Task: estimate the HSE06-D3(BJ)//r2SCAN+rVV10 with a ωB97M-V cluster correction result for the reaction O-AlMe(OiPr)* + NH3 → O-AlMe(NH2)* + iPrOH (co-reactant's ligand exchange; following O-H* + AlMe2(OiPr) → O-AlMe(OiPr)* + CH4; the grafted Al is bonded to one O and one OH of the surface) on (101)-oriented alpha-cristobalite SiO2 with a silanol number of 4.9 OH/nm2 (all single silanols) (cell area 1.63 nm²) (remark: r2SCAN+rVV10 missed its lab check on barriers).
Answer: activation barrier (from the adsorbed state) 0.72 eV, transition-state energy (relative to the separated reactants) -0.08 eV and reverse barrier (from the adsorbed products) 0.09 eV

Task: estimate the r2SCAN+rVV10 result for the reaction Ta(NMe2)5 → Ta(NMe2)4* + NMe2* (dissociative adsorption) on bare α-Al2O3(0001) (1.37 nm² cell) (remark: this method missed its lab check on barriers).
Answer: activation barrier (from the adsorbed state) 0.31 eV, transition-state energy (relative to the separated reactants) -2.50 eV, reverse barrier 1.62 eV and overall barrier (largest rise from any state to a later one) 0.31 eV

Task: estimate the rev-vdW-DF2//r2SCAN+rVV10 result for the etch step *TaF2 + *F → TaF3(g) (the Ta is an adatom, and takes F from the terrace) on Ta(110) whose terrace holds 7.3 F atoms per nm² (1.23 nm² supercell) (remark: not checked against measurements).
Answer: activation barrier 0.94 eV and reverse barrier (from an intermediate) 0.51 eV

Task: estimate the RPBE//r2SCAN+rVV10 result for the reaction Cu(acac)2 → Cu(acac)* + acac* (dissociative adsorption) on unpassivated Pt(111) surface (1.07 nm² supercell) (remark: r2SCAN+rVV10 missed its lab check on barriers; a higher saddle may lie on the way; crowded by its periodic images; its electronic state is in doubt; the saddle covers only a later part of the step).
Answer: activation barrier (from the adsorbed state) 0.45 eV and transition-state energy (relative to the separated reactants) 1.33 eV

Task: estimate the r2SCAN+rVV10 result for the ligand transfer F* + AlCl(CH3)2 → CH3* + AlFCl(CH3), which hands CH3 to the added Zn atom (originally bonded to 5 F) on ZnF2(110) with one added ZnF2 unit (1.65 nm² cell) (remark: this method missed its lab check on barriers; a higher saddle may lie on the way; a surface atom is also pulled from its site).
Answer: activation barrier (from the adsorbed state) 0.42 eV, transition-state energy (relative to the separated reactants) -2.00 eV and reverse barrier (from the adsorbed products) 0.76 eV

Q: What does PBE0-D3(BJ) on r2SCAN+rVV10 geometries give for the reaction Si-N + HBr → Si-Br + H-N of one molecule with one Si-N bond in amorphous SiBCN with 8% H (modelled as Si28B24N54C8H10) (at the bond with the lowest transition state found) (remark: barely checked against measurements; the glass is a bond-switching model; this glass's gap and easiest reactions may be those of defects; probably about 0.2 eV too low, to judge by coupled cluster on molecules; the molecule may have easier ways to react; the attacked bond doesn't fully break)?
A: The activation barrier (from the molecule's lowest state beside the bond) is 0.15 eV.

Task: estimate the HSE06-D3(BJ)//r2SCAN+rVV10 result for the etch step (*Ge)2(*GeBr)GeBr + H2O(g) + H2O(g) → (*Ge)2(*GeBr)Ge(OH) + HBr(g) + H2O(g) (H2O replacing Br, with a second H2O as the proton's relay) on Br-terminated Ge(100)-(2×1) (one Br per dimer atom) (cell area 1.28 nm²) (remark: r2SCAN+rVV10 missed its lab check on barriers; the saddle may be that of another motion).
Answer: activation barrier (from the adsorbed state) 1.15 eV, transition-state energy (relative to the separated reactants) 0.30 eV, reverse barrier (from the adsorbed products) 0.17 eV and overall barrier (largest rise from any state to a later one, desorption included) 1.74 eV

Task: estimate the r2SCAN+rVV10 result for the reaction O-H* + O-Zr(NEtMe)3* → (O)2Zr(NEtMe)2* + HNEtMe (later ligand exchange; following O-H* + Zr(NEtMe)4 → O-Zr(NEtMe)3* + HNEtMe; the grafted Zr is bonded to one O and one OH of the surface) on hydroxylated hexagonal La2O3(0001) with a surface OH concentration of 10.0 × 10¹⁴ cm⁻² (1.20 nm² supercell) (remark: this method missed its lab check on barriers).
Answer: activation barrier 0.24 eV, reverse barrier (from the adsorbed products) 0.78 eV and overall barrier (largest rise from any state to a later one, desorption included) 0.85 eV